{"compound": "reduced-density amorphous InGaZnO4 (ρ = 5.53 g cm⁻³)", "system": "O atom (bonded to 1 In, 1 Ga and 1 Zn; 3.94 Å from the defect) at interstitial H (charge -1; as H on metal; nearest metals Ga at 1.6 Å, In at 2.5 Å, In at 2.5 Å, Zn at 2.6 Å and Ga at 2.6 Å)", "method": "HSE06 on r²SCAN geometries", "remark": "such values missed their lab check; a learned potential made the glass; usually not the lowest form at this charge", "¹⁷O quadrupolar coupling constant C_Q [MHz]": 5.97}